Crystal, Space group, Case, Theory, (2-/3-) charge transition level above the VBM [eV], (2-/3-) charge transition level below the CBM [eV]
monoclinic HfO2, "P2_1/c, monoclinic", "substitutional Rh on the Hf site, net spin moment: 1 μB for charge -2, 0 μB for charge -3, metastable defect configuration for charge -2", HSE06, 4.18, 1.54